DFT results

[RPBE] Mg diffusion along the Σ9 (114)[1-10] STGB in bcc Mo (remark: the same calculation in r2SCAN missed its lab check): segregation energy from its most stable site in bulk Mo (negative if bound) = -1.07 eV